Computed values

A neutral Mo vacancy in V2MoSi in P42/mmc (32-atom cell, from the pure elements) was studied in hybrid DFT (HSE06) (remark: doubtful: it includes the strain energy of another functional's geometry), where its formation enthalpy equals 3.02 eV.
A neutral Ti monovacancy (VTi) in TiHf2Si2 in P4/mbm, no. 127 (30-atom cell, μi = μi(pure element)) was studied in DFT (r2SCAN), where its formation enthalpy equals 3.21 eV.